Simulation summary

| Formula | Space group | Case | Theory | Remark | Result |
|---|---|---|---|---|---|
| Co5Al6 | Immm, No. 71 | under uniaxial strain of +1.6% in the [100] direction, other dimensions fixed | HSE12s | - | calculated VBM–CBM gap 0.0 eV |
| LiOsCl6 | R-3, No. 148 | - | GW (G0W0 from HSE06) | - | calculated VBM–CBM gap 2.7 eV |
| Ti2MnFePd2Al2 | P-4m2, No. 115 | - | MACE-MPA-0 (machine-learned potential) | - | formation enthalpy -0.5 eV per atom |
| TiSnS2Se2 | C2/m, No. 12 | - | PBEsol+DMFT | - | calculated VBM–CBM gap 0.0 eV |
| Co2Pd2Ni3 | C2/m, No. 12 | - | PET-OMat-S (machine-learned potential) | - | G_Hill 73.69 GPa; aggregate Young's modulus Y (VRH) 193.1 GPa; VRH Poisson's ratio 0.310; longitudinal wave velocity of the polycrystalline aggregate 5.217 km/s; polycrystalline transverse sound velocity 2.736 km/s; elastic-constant Debye temperature TD 395.6 K |
| Sr2Zr3O8 | C2/m, No. 12 | - | SevenNet-0+D3(BJ) (machine-learned potential) | without LO-TO splitting | maximum zone-center phonon frequency (no LO-TO splitting) 611 1/cm |
| C4H6I2N2Zn | Cmcm, No. 63 | P = 2 GPa | DD-PBE0+SOC | - | calculated VBM–CBM gap 6.0 eV |
| PbZn4Te5 | R-3m, No. 166 | P = 1 GPa | PBEsol | - | volume per atom 24 Å^3/atom |
| Pd3Au4 | Immm, No. 71 | - | PBEsol | - | calculated VBM–CBM gap 0.0 eV |
| C5H8F4N2O | C2/c, No. 15 | P = 1.5 GPa | rVV10 | - | calculated lowest direct bandgap 3.598 eV |
| HfZr2PtTe8 | P2/m, No. 10 | - | r2SCAN+D3(BJ) | - | mass per unit volume 7.352 g/cm³; mean NN distance 2.817 Å; lattice constant a 6.677 Å; lattice parameter b 3.996 Å; cell length c 13.35 Å; lattice angle β of the conventional cell 91.05 deg |
| AuIn2 | Pnma | -3% biaxial strain in the (001) plane | PBEsol | - | N(E) within ~0.4 eV of EF 0.360 states/eV per atom; mean biaxial stress (tension positive) -2.503 GPa |
| Mn2Ge | P6_3/mmc, No. 194 | opposite spins on successive (11-20) layers | LDA | doubtful: it includes the strain energy of another functional's geometry | total energy relative to the ferromagnetically initialized calculation 11.37 meV per Mn atom |
| GeIrF6 | P-3, No. 147 | - | r2SCAN | - | volume per atom 13 Å^3/atom |
| Sc5HfAg4 | P4/mmm, No. 123 | - | MGGAC | - | N(E) within ~0.2 eV of EF 0.827 states/eV per atom |
| CoNi2Pd3 | R32 | - | HSE06 | - | volume per atom 14 Å^3/atom |